Simulation summary

gaseous WCp(CO)(NO), name: carbonyl(cyclopentadienyl)(nitrosyl)tungsten; binary-encounter-Bethe (BEB) theory on G0W0 levels//ωB97X-D3(BJ) (remark: not checked against measurements; a ground state's spin is unsure); electron-impact TICS at 50 eV: 23.4 Å²; electron-impact TICS at 70 eV: 24.7 Å²; electron-impact TICS at 100 eV: 24.2 Å²; electron-impact TICS at 200 eV: 19.4 Å²; electron-impact TICS at 500 eV: 11.6 Å²; electron-impact TICS at 1000 eV: 7.04 Å²
gaseous Ag(N2), name: (dinitrogen)silver; binary-encounter-Bethe (BEB) theory on G0W0 levels//ωB97X-D3(BJ) (remark: not checked against measurements); electron-impact TICS at 50 eV: 8.38 Å²; electron-impact TICS at 70 eV: 8.91 Å²; electron-impact TICS at 100 eV: 8.87 Å²; electron-impact TICS at 200 eV: 7.46 Å²; electron-impact TICS at 500 eV: 4.66 Å²; electron-impact TICS at 1000 eV: 2.90 Å²
gaseous Ta(NMe2)2, name: bis(dimethylamido)tantalum; binary-encounter-Bethe (BEB) theory on G0W0 levels//ωB97X-D3(BJ) (remark: not checked against measurements); electron-impact TICS at 50 eV: 24.5 Å²; electron-impact TICS at 70 eV: 25.1 Å²; electron-impact TICS at 100 eV: 23.8 Å²; electron-impact TICS at 200 eV: 18.4 Å²; electron-impact TICS at 500 eV: 10.6 Å²; electron-impact TICS at 1000 eV: 6.40 Å²
gaseous Ru(NH3), name: ammineruthenium; binary-encounter-Bethe (BEB) theory on G0W0 levels//ωB97X-D3(BJ) (remark: not checked against measurements; a ground state's spin is unsure); electron-impact TICS at 50 eV: 12.0 Å²; electron-impact TICS at 70 eV: 12.1 Å²; electron-impact TICS at 100 eV: 11.4 Å²; electron-impact TICS at 200 eV: 8.86 Å²; electron-impact TICS at 500 eV: 5.19 Å²; electron-impact TICS at 1000 eV: 3.14 Å²
gaseous AsMe2(NiPr2), name: (diisopropylamino)dimethylarsine; binary-encounter-Bethe (BEB) theory on G0W0 levels//ωB97X-D3(BJ) (remark: not checked against measurements); electron-impact TICS at 50 eV: 30.1 Å²; electron-impact TICS at 70 eV: 31.4 Å²; electron-impact TICS at 100 eV: 30.1 Å²; electron-impact TICS at 200 eV: 23.4 Å²; electron-impact TICS at 500 eV: 13.5 Å²; electron-impact TICS at 1000 eV: 8.12 Å²
gaseous SnH2(NH3), name: amminedihydridotin; binary-encounter-Bethe (BEB) theory on G0W0 levels//ωB97X-D3(BJ) (remark: not checked against measurements); electron-impact TICS at 50 eV: 9.51 Å²; electron-impact TICS at 70 eV: 9.30 Å²; electron-impact TICS at 100 eV: 8.49 Å²; electron-impact TICS at 200 eV: 6.21 Å²; electron-impact TICS at 500 eV: 3.44 Å²; electron-impact TICS at 1000 eV: 2.03 Å²
gaseous MnCl(CO), name: carbonylchloromanganese; binary-encounter-Bethe (BEB) theory on G0W0 levels//ωB97X-D3(BJ) (remark: not checked against measurements); electron-impact TICS at 50 eV: 9.42 Å²; electron-impact TICS at 70 eV: 10.2 Å²; electron-impact TICS at 100 eV: 10.2 Å²; electron-impact TICS at 200 eV: 8.58 Å²; electron-impact TICS at 500 eV: 5.35 Å²; electron-impact TICS at 1000 eV: 3.33 Å²
gaseous Co(CO)(NO)(py), name: carbonyl(nitrosyl)(pyridine)cobalt; binary-encounter-Bethe (BEB) theory on Hartree-Fock orbitals with an ωB97M-V threshold (remark: not checked against measurements; its ionization threshold is unsure; spin-contaminated); electron-impact TICS at 50 eV: 16.7 Å²; electron-impact TICS at 70 eV: 18.6 Å²; electron-impact TICS at 100 eV: 19.0 Å²; electron-impact TICS at 200 eV: 16.4 Å²; electron-impact TICS at 500 eV: 10.4 Å²; electron-impact TICS at 1000 eV: 6.50 Å²
gaseous NbOF, name: fluorooxoniobium; binary-encounter-Bethe (BEB) theory on G0W0 levels//ωB97X-D3(BJ) (remark: not checked against measurements); electron-impact TICS at 50 eV: 7.37 Å²; electron-impact TICS at 70 eV: 7.98 Å²; electron-impact TICS at 100 eV: 8.01 Å²; electron-impact TICS at 200 eV: 6.76 Å²; electron-impact TICS at 500 eV: 4.19 Å²; electron-impact TICS at 1000 eV: 2.60 Å²
gaseous LuH, name: lutetium monohydride; binary-encounter-Bethe (BEB) theory on G0W0 levels//ωB97X-D3(BJ) (remark: not checked against measurements); electron-impact TICS at 50 eV: 6.43 Å²; electron-impact TICS at 70 eV: 6.37 Å²; electron-impact TICS at 100 eV: 6.01 Å²; electron-impact TICS at 200 eV: 4.84 Å²; electron-impact TICS at 500 eV: 3.21 Å²; electron-impact TICS at 1000 eV: 2.20 Å²
gaseous RuCpH(CO), name: carbonyl(cyclopentadienyl)hydridoruthenium; binary-encounter-Bethe (BEB) theory on G0W0 levels//ωB97X-D3(BJ) (remark: not checked against measurements); electron-impact TICS at 50 eV: 20.9 Å²; electron-impact TICS at 70 eV: 22.0 Å²; electron-impact TICS at 100 eV: 21.5 Å²; electron-impact TICS at 200 eV: 17.3 Å²; electron-impact TICS at 500 eV: 10.3 Å²; electron-impact TICS at 1000 eV: 6.25 Å²
gaseous Sn(acac), name: (acetylacetonato)tin; binary-encounter-Bethe (BEB) theory on G0W0 levels//ωB97X-D3(BJ) (remark: not checked against measurements); electron-impact TICS at 50 eV: 19.3 Å²; electron-impact TICS at 70 eV: 20.2 Å²; electron-impact TICS at 100 eV: 19.5 Å²; electron-impact TICS at 200 eV: 15.4 Å²; electron-impact TICS at 500 eV: 9.03 Å²; electron-impact TICS at 1000 eV: 5.48 Å²
gaseous Ir(PMe3), name: (trimethylphosphine)iridium; binary-encounter-Bethe (BEB) theory on G0W0 levels//ωB97X-D3(BJ) (remark: not checked against measurements); electron-impact TICS at 50 eV: 23.5 Å²; electron-impact TICS at 70 eV: 23.9 Å²; electron-impact TICS at 100 eV: 22.6 Å²; electron-impact TICS at 200 eV: 17.4 Å²; electron-impact TICS at 500 eV: 9.95 Å²; electron-impact TICS at 1000 eV: 5.97 Å²
gaseous IrCp(vtms)(CO), name: carbonyl(cyclopentadienyl)(vinyltrimethylsilane)iridium; binary-encounter-Bethe (BEB) theory on Hartree-Fock orbitals with an ωB97M-V threshold (remark: not checked against measurements); electron-impact TICS at 50 eV: 33.0 Å²; electron-impact TICS at 70 eV: 35.0 Å²; electron-impact TICS at 100 eV: 34.3 Å²; electron-impact TICS at 200 eV: 27.3 Å²; electron-impact TICS at 500 eV: 16.1 Å²; electron-impact TICS at 1000 eV: 9.79 Å²
gaseous In(allyl), name: (allyl)indium; binary-encounter-Bethe (BEB) theory on G0W0 levels//ωB97X-D3(BJ) (remark: not checked against measurements; a structure keeps a stray imaginary mode); electron-impact TICS at 50 eV: 13.0 Å²; electron-impact TICS at 70 eV: 13.4 Å²; electron-impact TICS at 100 eV: 12.9 Å²; electron-impact TICS at 200 eV: 10.2 Å²; electron-impact TICS at 500 eV: 6.05 Å²; electron-impact TICS at 1000 eV: 3.70 Å²
gaseous Ta(OH)2, name: dihydroxotantalum; binary-encounter-Bethe (BEB) theory on G0W0 levels//ωB97X-D3(BJ) (remark: not checked against measurements; a ground state's spin is unsure); electron-impact TICS at 50 eV: 10.2 Å²; electron-impact TICS at 70 eV: 10.5 Å²; electron-impact TICS at 100 eV: 10.1 Å²; electron-impact TICS at 200 eV: 8.04 Å²; electron-impact TICS at 500 eV: 4.78 Å²; electron-impact TICS at 1000 eV: 2.92 Å²
gaseous MnCp(C2H4)(CO)2, name: dicarbonyl(cyclopentadienyl)(ethylene)manganese; binary-encounter-Bethe (BEB) theory on G0W0 levels//ωB97X-D3(BJ) (remark: not checked against measurements); electron-impact TICS at 50 eV: 25.7 Å²; electron-impact TICS at 70 eV: 27.8 Å²; electron-impact TICS at 100 eV: 27.6 Å²; electron-impact TICS at 200 eV: 22.8 Å²; electron-impact TICS at 500 eV: 13.9 Å²; electron-impact TICS at 1000 eV: 8.54 Å²
gaseous BMeI, name: iodo(methyl)boron; binary-encounter-Bethe (BEB) theory on G0W0 levels//ωB97X-D3(BJ) (remark: not checked against measurements); electron-impact TICS at 50 eV: 10.7 Å²; electron-impact TICS at 70 eV: 10.8 Å²; electron-impact TICS at 100 eV: 9.98 Å²; electron-impact TICS at 200 eV: 7.41 Å²; electron-impact TICS at 500 eV: 4.13 Å²; electron-impact TICS at 1000 eV: 2.45 Å²
gaseous LaH(NEtMe)2, name: bis(ethylmethylamido)hydridolanthanum; binary-encounter-Bethe (BEB) theory on Hartree-Fock orbitals with an ωB97M-V threshold (remark: not checked against measurements); electron-impact TICS at 50 eV: 25.6 Å²; electron-impact TICS at 70 eV: 27.0 Å²; electron-impact TICS at 100 eV: 26.1 Å²; electron-impact TICS at 200 eV: 20.6 Å²; electron-impact TICS at 500 eV: 12.0 Å²; electron-impact TICS at 1000 eV: 7.25 Å²
gaseous Sn(MeCp)2, name: bis(methylcyclopentadienyl)tin; binary-encounter-Bethe (BEB) theory on G0W0 levels//ωB97X-D3(BJ) (remark: not checked against measurements); electron-impact TICS at 50 eV: 34.7 Å²; electron-impact TICS at 70 eV: 35.8 Å²; electron-impact TICS at 100 eV: 34.1 Å²; electron-impact TICS at 200 eV: 26.2 Å²; electron-impact TICS at 500 eV: 15.1 Å²; electron-impact TICS at 1000 eV: 9.04 Å²
gaseous Zr(OiPr)3, name: triisopropoxozirconium; binary-encounter-Bethe (BEB) theory on G0W0 levels//ωB97X-D3(BJ) (remark: not checked against measurements); electron-impact TICS at 50 eV: 35.3 Å²; electron-impact TICS at 70 eV: 37.4 Å²; electron-impact TICS at 100 eV: 36.6 Å²; electron-impact TICS at 200 eV: 29.3 Å²; electron-impact TICS at 500 eV: 17.3 Å²; electron-impact TICS at 1000 eV: 10.5 Å²
gaseous Ir(hfac)(C2H4)2, name: bis(ethylene)(hexafluoroacetylacetonato)iridium; binary-encounter-Bethe (BEB) theory on G0W0 levels//ωB97X-D3(BJ) (remark: not checked against measurements); electron-impact TICS at 50 eV: 32.6 Å²; electron-impact TICS at 70 eV: 35.9 Å²; electron-impact TICS at 100 eV: 36.4 Å²; electron-impact TICS at 200 eV: 30.8 Å²; electron-impact TICS at 500 eV: 19.1 Å²; electron-impact TICS at 1000 eV: 11.9 Å²
gaseous CBrI2, name: bromodiiodomethyl radical; binary-encounter-Bethe (BEB) theory on G0W0 levels//ωB97X-D3(BJ) (remark: not checked against measurements); electron-impact TICS at 50 eV: 17.2 Å²; electron-impact TICS at 70 eV: 17.0 Å²; electron-impact TICS at 100 eV: 15.7 Å²; electron-impact TICS at 200 eV: 11.5 Å²; electron-impact TICS at 500 eV: 6.33 Å²; electron-impact TICS at 1000 eV: 3.74 Å²
gaseous Nb(NtBu)Cl, name: (tert-butylimido)chloroniobium; binary-encounter-Bethe (BEB) theory on G0W0 levels//ωB97X-D3(BJ) (remark: not checked against measurements); electron-impact TICS at 50 eV: 22.9 Å²; electron-impact TICS at 70 eV: 23.7 Å²; electron-impact TICS at 100 eV: 22.8 Å²; electron-impact TICS at 200 eV: 17.7 Å²; electron-impact TICS at 500 eV: 10.3 Å²; electron-impact TICS at 1000 eV: 6.18 Å²
gaseous Zr(OtBu)3, name: tris(tert-butoxo)zirconium; binary-encounter-Bethe (BEB) theory on G0W0 levels//ωB97X-D3(BJ) (remark: not checked against measurements); electron-impact TICS at 50 eV: 43.6 Å²; electron-impact TICS at 70 eV: 46.2 Å²; electron-impact TICS at 100 eV: 45.1 Å²; electron-impact TICS at 200 eV: 35.9 Å²; electron-impact TICS at 500 eV: 21.1 Å²; electron-impact TICS at 1000 eV: 12.8 Å²
gaseous TiCpH2, name: (cyclopentadienyl)dihydridotitanium; binary-encounter-Bethe (BEB) theory on G0W0 levels//ωB97X-D3(BJ) (remark: not checked against measurements); electron-impact TICS at 50 eV: 16.0 Å²; electron-impact TICS at 70 eV: 16.7 Å²; electron-impact TICS at 100 eV: 16.1 Å²; electron-impact TICS at 200 eV: 12.7 Å²; electron-impact TICS at 500 eV: 7.47 Å²; electron-impact TICS at 1000 eV: 4.53 Å²
gaseous ZrCl2(OH), name: dichloro(hydroxo)zirconium; binary-encounter-Bethe (BEB) theory on G0W0 levels//ωB97X-D3(BJ) (remark: not checked against measurements); electron-impact TICS at 50 eV: 13.1 Å²; electron-impact TICS at 70 eV: 13.7 Å²; electron-impact TICS at 100 eV: 13.2 Å²; electron-impact TICS at 200 eV: 10.4 Å²; electron-impact TICS at 500 eV: 6.05 Å²; electron-impact TICS at 1000 eV: 3.65 Å²
gaseous SnCp2, name: bis(cyclopentadienyl)tin; binary-encounter-Bethe (BEB) theory on G0W0 levels//ωB97X-D3(BJ) (remark: not checked against measurements); electron-impact TICS at 50 eV: 28.9 Å²; electron-impact TICS at 70 eV: 29.7 Å²; electron-impact TICS at 100 eV: 28.2 Å²; electron-impact TICS at 200 eV: 21.7 Å²; electron-impact TICS at 500 eV: 12.4 Å²; electron-impact TICS at 1000 eV: 7.46 Å²
gaseous InMe2(PH3), name: dimethyl(phosphine)indium; binary-encounter-Bethe (BEB) theory on G0W0 levels//ωB97X-D3(BJ) (remark: not checked against measurements); electron-impact TICS at 50 eV: 16.8 Å²; electron-impact TICS at 70 eV: 17.2 Å²; electron-impact TICS at 100 eV: 16.3 Å²; electron-impact TICS at 200 eV: 12.7 Å²; electron-impact TICS at 500 eV: 7.41 Å²; electron-impact TICS at 1000 eV: 4.50 Å²
gaseous SrH, name: strontium monohydride; binary-encounter-Bethe (BEB) theory on G0W0 levels//ωB97X-D3(BJ) (remark: not checked against measurements); electron-impact TICS at 50 eV: 7.03 Å²; electron-impact TICS at 70 eV: 6.16 Å²; electron-impact TICS at 100 eV: 5.13 Å²; electron-impact TICS at 200 eV: 3.31 Å²; electron-impact TICS at 500 eV: 1.67 Å²; electron-impact TICS at 1000 eV: 0.949 Å²
gaseous Ni(dmamp), name: (1-dimethylamino-2-methyl-2-propoxo)nickel; binary-encounter-Bethe (BEB) theory on G0W0 levels//ωB97X-D3(BJ) (remark: not checked against measurements); electron-impact TICS at 50 eV: 24.8 Å²; electron-impact TICS at 70 eV: 26.7 Å²; electron-impact TICS at 100 eV: 26.6 Å²; electron-impact TICS at 200 eV: 22.2 Å²; electron-impact TICS at 500 eV: 13.8 Å²; electron-impact TICS at 1000 eV: 8.62 Å²
gaseous Al(PH3), name: (phosphine)aluminium; binary-encounter-Bethe (BEB) theory on G0W0 levels//ωB97X-D3(BJ) (remark: not checked against measurements); electron-impact TICS at 50 eV: 10.6 Å²; electron-impact TICS at 70 eV: 9.99 Å²; electron-impact TICS at 100 eV: 8.84 Å²; electron-impact TICS at 200 eV: 6.16 Å²; electron-impact TICS at 500 eV: 3.28 Å²; electron-impact TICS at 1000 eV: 1.91 Å²